{"compound": "CaSnO3", "space_group": "R-3", "system": "F on O's site, in the growth that favours it most", "method": "r²SCAN with HSE06 band edges", "remark": "further charges may be stable", "formation energy (EF = Eg/2) [eV]": 0.03}
{"compound": "Y2NiMnO6(0 1 0) surface", "space_group": "P2_1/c", "system": "O-terminated, with O and Y beneath", "method": "r²SCAN+U", "E − E_VBM of occupied surface states [eV]": 0.34, "surface LUMO depth below the bulk conduction band minimum [eV]": 0.56, "isotropic surface stress f (tensile positive) [N/m]": 0.6}